Simulation summary

PBE+D3(BJ) run on orthorhombic ZnSiN2 (Pna21) finished: cell volume per atom = 10.3 Å3/atom
r2SCAN meta-GGA run on monoclinic HfNbN2 (Cm), ε_biax = +1% in the (001) plane finished: cell volume per atom = 11.3 Å3/atom
r2SCAN meta-GGA run on rhombohedral LiCuCl2 (R-3m), at a pressure of 9 GPa finished: cell volume per atom = 14.5 Å3/atom
GGA-PBEsol run on tetragonal RuIrSi4 (P4/mmm) finished: cell volume per atom = 15.0 Å3/atom
rev-vdW-DF2 run on NbW2ReTe8 (Pmm2) finished: cell volume per atom = 25.9 Å3/atom
GGA-PBE run on cubic RuSi (Fm-3m) finished: cell volume per atom = 14.6 Å3/atom
PBE+D3(BJ) run on trigonal ordered In0.25Ga0.75Te (P3m1) finished: cell volume per atom = 31.2 Å3/atom
MACE-MPA-0 (machine-learned potential) run on FeCo2NiB4 (Pm) finished: cell volume per atom = 7.8 Å3/atom